Simulation summary

1. a-HfO₂ (6.7 OH/nm²), reaction C4H7O2* + H* → nPrCOOH at a full inhibitor layer of butanoic acid (bound by nPrCOOH + OH* → C4H7O2* + H2O; 5.0 per nm²), 1.19 nm² periodic slab model: HSE06-D3(BJ)//r2SCAN+rVV10 (remark: r2SCAN+rVV10 missed its lab check on layers' densities and losses; one patch of a glass that a learned potential made) activation energy 1.47 eV, ΔE_r (products adsorbed on the surface) 1.46 eV, reaction energy with products at infinite separation 2.59 eV, ΔE_des (gaseous product) 1.13 eV